First-principles data

- InFe7CN in P4/nmm, No. 129: HISS (remark: doubtful: it includes the strain energy of another functional's geometry) energy relative to the F-43m order -20.82 meV/atom